Computed values

| Compound | Case | Functional | Remark | Result |
|---|---|---|---|---|
| interstitial hydrogen near the SiO2/Si(110) heterointerface | on the a-SiO2 side, 1.3 Å from interface 1, bonds to Si: 2 at charge +1, 1 at charge -1 | HISS | one site in one model; a metastable level in HSE06; its rebonding leaves an atom further out short of a bond; its depth differs with its charge; the same calculation in HSE06 missed its lab check | E(+1/0) − EV, with EV of Si 1.19 eV |
| silicon vacancy close to the Si(001)/Si4O5N2 interface | distance from interface 1 into the Si: 3.4 Å | TASK | one site in one model; one charge is only metastable; a nearby site is lower; a lower state of another sort isn't counted; the same calculation in HSE06 missed its lab check | E(+2/+1) − EV, with EV of Si -0.42 eV |
| silicon vacancy with 4 added hydrogen atoms near the interface of Si3N4 on silicon(001) | distance from interface 1 into the Si: 1.2 Å | TASK | one site in one model; one charge is only metastable; the same calculation in HSE06 missed its lab check | E(+1/0) − EV, with EV of Si -0.78 eV |
| P on Si's site with added H near the interface of HfO2/SiO2 on Si(001) | d = 2.1 Å into Si, interface 1: upper Si(001)/SiO2 | TASK | one site in one model; one charge is only metastable; includes a wider rearrangement of the stack; the same calculation in HSE06 missed its lab check | E(+2/+1) − EV, with EV of Si 1.28 eV; E(+2/0) − EV, with EV of Si -0.44 eV; E(+1/0) − EV, with EV of Si -2.16 eV |